DFT results

When MgRhCu4 (F-43m) is calculated with r²SCAN, the ΔE_f is -0.08 eV/atom.